Calculated properties

1. Hf2MoTi in Fm-3m, no. 225: GGA-PBE VRH Poisson's ratio 0.372, longitudinal sound velocity vl (polycrystalline) 4.070 km/s, transverse wave speed cT in a polycrystalline solid 1.838 km/s, θD from the mean sound velocity 230.7 K
2. ordered As2S2Te0.5Se0.5 in Imm2, no. 44, +3% uniaxial strain along [100]: rev-vdW-DF2 average volume per atom 27.7 Å^3/atom